With DFT-PBE, we obtain for NaBiMn2O6 [Ima2] a calculated band gap of 0.00 eV.
Calculations on Ca2PdN2 [Immm] with HSEsol yield a calculated band gap of 1.12 eV.